First-principles data

Ca2BiSbO6 (R3), Pb substituting for Bi, 1 in 4; r2SCAN+rVV10; total spin magnetic moment of the cell: 1 μ_B; largest local magnetic moment (spin contribution): 0.169 μ_B
titanium(II) bromide (C2/m), neutral native Ti interstitial, cell size N_atoms = 36; r2SCAN+D3(BJ) (remark: doubtful); total spin magnetic moment of the cell: 4 μ_B
RuAl2 (I4/mmm), Ni substituting for Al, 1 in 18; TM (remark: doubtful); total spin magnetic moment of the cell: 0.107 μ_B; largest local magnetic moment (spin contribution): 0.066 μ_B
AcOCl (P4/nmm), neutral Cl vacancy, 24-atom cell; r2SCAN-L; total spin magnetic moment of the cell: 1 μ_B; largest local magnetic moment (spin contribution): 0.026 μ_B
ordered MgSn0.5Ge0.5N2 (Pc), Cu-on-Mg substitution (site 1 of 2), 25% Cu-doped; PBEsol+D3(BJ); total spin magnetic moment of the cell: 1 μ_B; largest local magnetic moment (spin contribution): 0.456 μ_B
NaBiF6 (R-3), neutral F vacancy, 32-atom cell; PBEsol (remark: doubtful: it relaxed to a cell whose proportions differ from the given one's by over 8%); total spin magnetic moment of the cell: 1 μ_B; largest local magnetic moment (spin contribution): 0.166 μ_B
MgBa2H6 (Fm-3m), Sb-on-Mg substitution, 1 out of 8; r2SCAN; total spin magnetic moment of the cell: 1 μ_B; largest local magnetic moment (spin contribution): 0.071 μ_B
calcium monoaluminate (P21/m), Zr-on-Al substitution (site 2 of 2), 1 out of 8; PBEsol; total spin magnetic moment of the cell: 1 μ_B
Mg4CsP2As (P4/mmm), Ge-on-As substitution, 1 out of 4; PBEsol; total spin magnetic moment of the cell: 0.971 μ_B; largest local magnetic moment (spin contribution): 0.143 μ_B
InCrO3 (R-3), neutral In-on-Cr antisite, 40-atom cell; SCAN+rVV10; total spin magnetic moment of the cell: 21 μ_B; largest local magnetic moment (spin contribution): 2.841 μ_B
In2Na2SiS6 (Cc), Al-on-Si substitution, 1 out of 4; r2SCAN; total spin magnetic moment of the cell: 1 μ_B; largest local magnetic moment (spin contribution): 0.320 μ_B
RbCl2F (Cm), O-on-F substitution, 1 out of 9; PBEsol; total spin magnetic moment of the cell: 1 μ_B; largest local magnetic moment (spin contribution): 0.333 μ_B